First-principles data

At the r2SCAN level, Co3In6Te in I4/mmm shows a magnetic moment of 0.0 μB per atom.
At the HSE06 level, InBS3 in R-3 shows a calculated least direct gap of 1.16 eV.